Formula, Symmetry, Functional, Remark, Formation energy per atom [eV per atom]
Bi2 Ca1 O4, C2/m, OFR2, doubtful: it includes the strain energy of another functional's geometry, -1.77
β-barium hexafluorozirconate, -, DFT (PBEsol), -, -3.86
S6 Se4 Sn3 Ti2, C2/m, vdW-DF-cx, -, -0.80
Ge1 Pd3 Si2 Ti2 Zr1, Cm, r2SCAN meta-GGA, -, -0.74
Ba1 Co1 Mn1 P2, I-4m2, r2SCAN meta-GGA, -, -0.83
As4 Bi2 Po6 Se3, C2/m, rev-vdW-DF2, -, -0.07
N7 Nb2 Ta5, P-6m2, PET-OMAD-S (machine-learned potential), -, -1.36
ScAu2AgGa2, P-3m1, r2SCAN meta-GGA, -, -0.47